When ordered HgSe0.5S0.5 (P-4m2) is calculated with r2SCAN+rVV10, the magnetic moment is 0.00 μB per atom.
When CaMo2O4 (Fd-3m) is calculated with r2SCAN+U+rVV10, the magnetic moment is 0.00 μB per atom.
We ran r2SCAN+rVV10 on Hf3GeO8 (I-42m) and found that its magnetic moment is 0.00 μB per atom.
We ran r2SCAN on ScAg3 (Pmmn) and found that its magnetic moment is 0.00 μB per atom.
We ran r2SCAN+rVV10 on Cd2Zn2TeS3 (C2) and found that its magnetic moment is 0.00 μB per atom.
We ran HSE06+D3 on GeSe2 (Fdd2) and found that its magnetic moment is 0.00 μB per atom.
We ran r2SCAN+U on CoPt3O6 (Cmmm) and found that its magnetic moment is 0.00 μB per atom.
When Cu5FeO8 (F-43m) is calculated with r2SCAN+U, the magnetic moment is 0.21 μB per atom.
When MoO(PO4) (P4/n) is calculated with r2SCAN+rVV10, the magnetic moment is 0.00 μB per atom.
When Tl3TaO4 (P63) is calculated with r2SCAN, the magnetic moment is 0.00 μB per atom.
When PrCoSb2 (P4/nmm) is calculated with r2SCAN (remark: 4f moments left out), the magnetic moment is 0.00 μB per atom.
When HfSnTe3 (Pnma) is calculated with r2SCAN+rVV10, the magnetic moment is 0.00 μB per atom.
When Au6Cd8Al (R-3) is calculated with r2SCAN, the magnetic moment is 0.00 μB per atom.
We ran r2SCAN on Re7B3 (P63mc) and found that its magnetic moment is 0.00 μB per atom.
We ran r2SCAN on Ca5Ge2N6 (C2/c) and found that its magnetic moment is 0.00 μB per atom.
When Y4NiMnCr2O12 (P-1) is calculated with r2SCAN, the magnetic moment is 0.25 μB per atom.
When ordered MgTe0.5S0.5 (R3m) is calculated with r2SCAN+rVV10, the magnetic moment is 0.00 μB per atom.
When Ta4W3 (I4/mmm) is calculated with r2SCAN, the magnetic moment is 0.00 μB per atom.
When SiAsS (P-1) is calculated with r2SCAN+rVV10, the magnetic moment is 0.00 μB per atom.
When Na2Ti12O25 (P1) is calculated with HSE06, the magnetic moment is 0.00 μB per atom.
We ran r2SCAN+U on MnTi2F9 (P-3m1) (remark: the magnetic order is undecided) and found that its magnetic moment is 0.50 μB per atom.
We ran PBEsol on GaSiO3 (P-31m) and found that its magnetic moment is 0.00 μB per atom.
When Cu7Ag (P4/mmm) is calculated with r2SCAN, the magnetic moment is 0.00 μB per atom.
We ran r2SCAN+U on MnIn2F6 (Imma) and found that its magnetic moment is 0.00 μB per atom.
When KSnSb (P63mc) is calculated with HSE06+D3, the magnetic moment is 0.00 μB per atom.
When ordered Mg0.5Hg0.5 (Pm-3m) is calculated with r2SCAN, the magnetic moment is 0.00 μB per atom.
When Ba4P2O (P21/c) is calculated with r2SCAN, the magnetic moment is 0.00 μB per atom.
When Zr3Cd2O (P4132) is calculated with r2SCAN+rVV10 (remark: the magnetic order is undecided), the magnetic moment is 0.11 μB per atom.
We ran r2SCAN on Mg2Si (magnesium silicide) (Pnma) and found that its magnetic moment is 0.00 μB per atom.
We ran r2SCAN on Bi3ScO6 (R-3) and found that its magnetic moment is 0.00 μB per atom.
When K2HfF6 (C2/c) is calculated with r2SCAN0, the magnetic moment is 0.00 μB per atom.
When CrGa2 (C2/c) is calculated with r2SCAN, the magnetic moment is 0.00 μB per atom.